Calculations on a (10$\bar{1}$1) slab of LaMn$_{6}$Sn$_{4}$Ge$_{2}$ (space group P6/mmm, #191) (12.2 Å slab) with MACE-MPA-0 (machine-learned potential) yield a surface energy per unit area of 1.07 J m⁻².
With HSE, we obtain for the (001) surface of Fe2Ir (space group Cmcm) (10.1 Å film) (remark: not the ground state; doubtful: it includes the strain energy of another functional's geometry) a surface energy per unit area of 1.09 J m⁻².
With BEEF-vdW, we obtain for a (101) slab of Ba$_{5}$Sr$_{4}$Mg (space group P4/mmm, #123) (8.6 Å slab) (remark: doubtful: it includes the strain energy of another functional's geometry) a surface energy per unit area of 0.42 J m⁻².
Calculations on a (001) slab of ZrRh$_{8}$Sb$_{2}$ (space group Immm, #71) (12.1 Å slab) with PET-OMAD-S (machine-learned potential) yield a surface energy per unit area of 1.84 J m⁻².
With GGA-PBEsol, we obtain for the (010) surface of SrLaCuSe3 (space group P21/m) (6.2 Å film) a surface energy per unit area of 0.78 J m⁻².
With r²SCAN+SOC, we obtain for a (101) slab of La$_{4}$RhPd (space group P4/mcc, #124) (4.7 Å slab) (remark: doubtful: it includes the strain energy of another functional's geometry) a surface energy per unit area of 0.72 J m⁻².
Calculations on a (100) slab of LaAg$_{3}$Al (space group I4mm, #107) (6.4 Å slab) with r²SCAN yield a surface energy per unit area of 1.02 J m⁻².
With rev-vdW-DF2, we obtain for a (110) slab of Nb$_{2}$W$_{2}$Mo (space group Fmm2, #42) (9.1 Å slab) (remark: doubtful: it includes the strain energy of another functional's geometry) a surface energy per unit area of 3.23 J m⁻².